{"compound": "Co2Pt2NiAl", "space_group": "C2/m", "system": "+1.5% uniaxial strain along [001]", "method": "GGA-PBEsol", "magnetization M [μ_B/atom]": 0.62}